DFT results

crystal; system; method; minimum adsorbate–surface Al–Cu distance [angstrom]; d_min(Al_ads-Al_surf) [angstrom]; minimum adsorbate–surface N–Al distance [angstrom]; minimum adsorbate–surface C–Al distance [angstrom]; longest aluminum-nitrogen bond length in the adsorbate [angstrom]; longest carbon-nitrogen bond length in the adsorbate [angstrom]
Al(N(CH3)2)(Me-amd) adsorbed on Al/Cu-terminated η2-CuAl(001) (axes b < c < a); Me-amd: N,N'-dimethylacetamidinate; rev-vdW-DF2; 2.39; 2.87; 1.99; 2.08; 1.97; 1.55